Q: What does rVV10 give for an atomically thin sheet of RuS in P4/nmm (2-layer slab)?
A: The density of states within about 0.2 eV of the Fermi energy is 0.325 states/eV per atom.

Q: What does HSE06 give for Sn replacing Ga (Sn$_{\mathrm{Ga}}$) (site 1 of 2) in CaGa$_{4}$O$_{7}$ in C2/c (sublattice concentration 1/8)?
A: The calculated largest E$_{g}$ near the Fermi energy is 3.839 eV and the calculated HOMO-LUMO energy gap ΔE$_{HL}$ is 0.000 eV.

Task: estimate the PET-MAD-S 1.6 (machine-learned potential) result for Mg$_{6}$Zr$_{3}$Sc$_{5}$ in Amm2.
Answer: polycrystalline shear modulus in the Voigt-Reuss-Hill approximation 27.33 GPa, Hill-averaged Young's modulus 69.64 GPa, highest Γ-point phonon frequency of the simulation cell 244.9 cm⁻¹, Poisson's ratio (Voigt–Reuss–Hill average) 0.274, v$_{L}$ (polycrystal) 5.197 km/s and v$_{t}$ (polycrystal) 2.899 km/s

Task: estimate the r²SCAN+D3(BJ) result for a (10$\bar{1}$0)-oriented TaW$_{6}$ surface in R$\bar{3}$ (slab thickness = 3.4 Å).
Answer: density of states within about 0.2 eV of the Fermi energy 1.050 states/eV per atom

Task: estimate the optPBE-vdW result for a (1 1 0)-oriented VMnCoSi surface in F$\bar{4}$3m (slab thickness = 4.0 Å) (remark: doubtful).
Answer: magnetization M 0.15 μ_B/atom

Q: What does PBEsol give for a (1 0 0)-oriented IrAsTe surface in P2$_{1}$/c (slab thickness = 12.4 Å)?
A: The ionisation energy is 4.82 eV.

Q: What does LDA give for a neutral Se vacancy (next to 3 Mo) in WMo3S4Se4 in P-6m2 (36-atom cell, from the pure elements) (remark: doubtful: it includes the strain energy of another functional's geometry)?
A: The ΔE$_{f}$ is 2.85 eV.

Task: estimate the MACE-MPA-0 (machine-learned potential) result for the neutral Li interstitial (Li$_{\mathrm{i}}$) in Cd$_{4}$HgZnS$_{6}$ in P3m1 (36-atom supercell, referenced to the pure elements).
Answer: ΔE$_{f}$ -0.90 eV